Ge_{Ga} in rhombohedral Mg2PtGaO6 [R3, no. 146] (1/4 substitution) was studied in r²SCAN, where its substitutional energy equals -0.54 eV.